Simulation summary

Calculations on Na3AlCSe (Ima2) (-2% biaxial strain in the (001) plane) with HSE06@PBE yield a calculated smallest direct gap of 1.743 eV.
With DFT-PBEsol, we obtain for Pb2HfSnO6 (Pmm2) a calculated smallest direct gap of 2.161 eV.
With DFT (LDA), we obtain for an atomically thin sheet of tin disulfide (biaxially strained in plane by +4.5%) a calculated smallest direct gap of 1.724 eV.
Calculations on C40 chromium disilicide (+1.2% axial strain in the [0001] direction) with GW (G0W0@PBE) yield a calculated smallest direct gap of 0.724 eV. As measured, unstrained CrSi2 (P6222) has a smallest direct gap of 0.67 eV (optical absorption).
Calculations on 2H-aluminum nitride with GW (G0W0@PBEsol) yield a calculated smallest direct gap of 5.623 eV. In the lab, it shows a band gap of 6.02 eV (wurtzite, 298 K).
Calculations on an atomically thin sheet of ZrSSe with DFT-HSE06 yield a calculated smallest direct gap of 1.376 eV.
With DFT-HSE06, we obtain for Mo2SSe2Te (P3m1) (sheared by +6.75% between the [11-20] and [0001] axes) a calculated smallest direct gap of 1.184 eV.
With PW91, we obtain for InAlO3 (R3c) a calculated smallest direct gap of 2.299 eV.